Computed values

PBEsol+SOC gives a Mo-for-Mg substitution in VMgO₃ [No. 63] (with 16.7% molybdenum) a total spin moment per cell of 7.995 Bohr magnetons, a maximum spin magnetic moment on a single atom of 1.828 Bohr magnetons and a maximum absolute local orbital moment of 0.029 Bohr magnetons.

r2SCAN gives a Rb₂Se₅(010) slab [No. 12] (21.2 Å slab) a surface formation energy of 0.3 J/m^2.

r2SCAN+D3(BJ) gives Cd5Hg3O8 [P1] a crystal density of 9.567 g/cm^3, an average nearest-neighbour interatomic distance of 2.152 angstrom, a unit-cell parameter a of 6.017 angstrom, a unit cell dimension b of 6.057 angstrom, a c of 6.686 angstrom and a mean Hg–neighbor distance (2 nearest neighbors) of 2.093 angstrom.

HSE06 predicts that an AlScGe(010) slab [No. 63] (19.6 Å slab) has a calculated bandgap of 0.0 eV.

r2SCAN+rVV10 gives a neutral vacant C site in CoLaC [No. 131] (24-atom supercell) (remark: doubtful) a DOS near EF (about ±0.4 eV) of 0.528 states/eV per atom.

HSE06 gives a freestanding sheet of ZnYPS a calculated width of the largest electronic gap close to EF of 1.930 eV and a calculated HOMO-LUMO gap of 1.930 eV.

r2SCAN+D3(BJ)-ATM predicts that Ru₄VGe₃ [No. 139] (remark: doubtful: it includes the strain energy of another functional's geometry) has a formation energy from the elements of -0.3 eV per atom.

rev-vdW-DF2 predicts that neutral Pt on the Se site (site 3 of 4) in Pt₂SnTiSe₈ [No. 12] (24-atom supercell) has a DOS near EF (about ±0.4 eV) of 0.362 states/eV per atom.

optB86b-vdW predicts that Rh substituting for Nb in Nb3Ir [Pm-3n] (1 in 24) (remark: doubtful: it includes the strain energy of another functional's geometry) has a substitution energy E_sub of 0.1 eV.

r2SCAN+D3(BJ) gives MgBeSe2 [I-42d] a calculated bandgap of 3.2 eV.

HSE06 predicts that a SrLi₄As₂(11-20) slab [No. 166] (10.9 Å slab) has a surface formation energy of 0.8 J/m^2.

WC gives a SnRhSr(100) slab [No. 129] (6.7 Å slab) a DOS near EF (about ±0.2 eV) of 0.586 states/eV per atom.

HSE06 gives a Zn₂CdSSe₂(100) slab [No. 119] (10.0 Å slab) a calculated minimum direct energy gap of 2.477 eV.

mBEEF predicts that a Mo₂Nb(10-10) slab [No. 164] (15.5 Å slab) has a DOS near EF (about ±0.2 eV) of 0.660 states/eV per atom.

PBEsol predicts that Pd3Cu2 [P4/mmm] has a frequency of the lowest Γ-point optical mode (negative values denote imaginary frequencies) of 53.87 cm^-1.

HSE06 predicts that a Se-for-B substitution in NiIr₃B₃ [No. 148] (with 8.33% selenium) has a DOS near EF (about ±0.4 eV) of 0.259 states/eV per atom.